Calculated properties

Q: What does GLLB-SC give for GaInO3 [R-3] (+1.2% biaxial strain in the (0001) plane)?
A: The hole mass (harmonic mean over directions) is 3.039 m_e.

Q: What does LDA give for InGaAl2O6 [Cm] (-3% biaxial strain in the (010) plane)?
A: The hole mass (harmonic mean over directions) is 2.401 m_e.

Task: estimate the PBEsol result for wurtzite-derived MgGeN2 (+2% biaxial strain in the (001) plane).
Answer: hole mass (harmonic mean over directions) 0.540 m_e, energy relative to the unstrained cell 9.063 meV/atom and mean in-plane stress, positive in tension 6.157 GPa

Q: What does PBEsol give for NbLi7O6 [R3] (+2% biaxial strain in the (0001) plane)?
A: The hole mass (harmonic mean over directions) is 1.194 m_e, the energy relative to the unstrained cell is 3.842 meV/atom and the mean in-plane stress, positive in tension is 3.264 GPa.

Task: estimate the r2SCAN result for GeSiO4 [Cmmm] (+3% uniaxial strain along [100], other dimensions held).
Answer: hole mass (harmonic mean over directions) 1.314 m_e and uniaxial stress, positive in tension 15.59 GPa

Task: estimate the LDA result for Sn2ZrHfO8 [Cmm2].
Answer: hole mass (harmonic mean over directions) 1.746 m_e

Task: estimate the PBEsol result for 15R-SiC [R3m].
Answer: hole mass (harmonic mean over directions) 0.615 m_e
Experiment gives SiC (6H, P63mc) a hole mass of 1 m_e (p-type, Hall measurements).

Task: estimate the PBE result for AlGa2ScO6 [R3] (remark: doubtful).
Answer: hole mass (harmonic mean over directions) 2.169 m_e

Q: What does PBE give for ScInN2 [P3m1] (at 5 GPa) (remark: doubtful)?
A: The hole mass (harmonic mean over directions) is 0.613 m_e.

Task: estimate the LDA result for half-Heusler HfPtGe [F-43m].
Answer: hole mass (harmonic mean over directions) 0.352 m_e, shear modulus (Hill average) 69.75 GPa, Young's modulus (Hill average) 185.8 GPa, elastic constant C11 249.9 GPa and elastic constant C12 151.7 GPa

Task: estimate the PBE result for MgGeSi2O6 [R3].
Answer: hole mass (harmonic mean over directions) 1.706 m_e

Task: estimate the r2SCAN result for K6ZnSe4 [P63mc] (at 1 GPa).
Answer: hole mass (harmonic mean over directions) 1.130 m_e

Q: What does PBE give for γ-TeO2 (+1% biaxial strain in the (100) plane)?
A: The hole mass (harmonic mean over directions) is 3.889 m_e, the energy relative to the unstrained cell is 0.156 meV/atom and the mean in-plane stress, positive in tension is 0.425 GPa.

Q: What does PBE give for ZrCs2BrI5 [I4mm] (remark: doubtful)?
A: The hole mass (harmonic mean over directions) is 1.011 m_e.

Task: estimate the revPBE result for Ti3GeO8 [P2] (on the lattice of Sn3GeO8).
Answer: hole mass (harmonic mean over directions) 1.994 m_e

Task: estimate the mBJ result for Ga2SeS [P6_3mc].
Answer: hole mass (harmonic mean over directions) 0.484 m_e

Q: What does PBE+D3 give for LiNbO3-type ZnGeO3 [R3c] (-1% biaxial strain in the (0001) plane)?
A: The hole mass (harmonic mean over directions) is 2.363 m_e, the energy relative to the unstrained cell is 2.724 meV/atom and the mean in-plane stress, positive in tension is -4.429 GPa.

Q: What does PBE+D3(BJ) give for VScAs2Br2 [Pm] (+1% uniaxial strain along [010]) (remark: doubtful)?
A: The hole mass (harmonic mean over directions) is 1.856 m_e.

Task: estimate the PBEsol result for Cs2PdF6 [Fm-3m] (+1% uniaxial strain along [111]) (remark: doubtful).
Answer: hole mass (harmonic mean over directions) 5.920 m_e

Task: estimate the r2SCAN+rVV10 result for ScYN2 [P3m1].
Answer: hole mass (harmonic mean over directions) 0.367 m_e

Task: estimate the PBE result for LaSrKTeO6 [F-43m] (remark: doubtful).
Answer: hole mass (harmonic mean over directions) 1.702 m_e

Q: What does AM05 give for GaAgSSe [Pc] (P1 order with 50% unlike pairs)?
A: The hole mass (harmonic mean over directions) is 0.197 m_e.

Task: estimate the r2SCAN result for Cu3VSe2S2 [Cmm2] (+2.4% biaxial strain in the (010) plane).
Answer: hole mass (harmonic mean over directions) 0.682 m_e, energy relative to the unstrained cell 5.660 meV/atom and mean in-plane stress, positive in tension 1.906 GPa

Q: What does PBE+D3(BJ) give for Al2SrB2O7 [R32] (remark: doubtful)?
A: The hole mass (harmonic mean over directions) is 4.775 m_e.

Task: estimate the PBE result for GeSi5 [Pmma].
Answer: hole mass (harmonic mean over directions) 0.196 m_e

Q: What does r2SCAN+rVV10 give for Cd4Te3S [Cm]?
A: The hole mass (harmonic mean over directions) is 0.247 m_e.

Q: What does PBEsol give for Al3PAs2 [Cmc21] (+3% uniaxial strain along [010], other dimensions held)?
A: The hole mass (harmonic mean over directions) is 0.325 m_e, the energy relative to the unstrained cell is 8.145 meV/atom and the uniaxial stress, positive in tension is 3.891 GPa.

Task: estimate the r2SCAN result for PdP2 [C2/c] (+1.5% biaxial strain in the (001) plane).
Answer: hole mass (harmonic mean over directions) 0.773 m_e, energy relative to the unstrained cell 5.040 meV/atom and mean in-plane stress, positive in tension 3.190 GPa

Q: What does PBE give for CdZnGa4O8 [C2/m] (+1% biaxial strain in the (001) plane, other dimensions held) (remark: doubtful)?
A: The hole mass (harmonic mean over directions) is 1.706 m_e.

Task: estimate the LDA result for calcite-type ZnCO3.
Answer: hole mass (harmonic mean over directions) 1.696 m_e

Task: estimate the PBEsol result for Bi2FeAlO6 [R3] (remark: not the ground state; doubtful).
Answer: hole mass (harmonic mean over directions) 4.572 m_e

Task: estimate the TPSS result for Cd3S2Se [Cm] (-2.25% biaxial strain in the (100) plane, other dimensions held).
Answer: hole mass (harmonic mean over directions) 0.332 m_e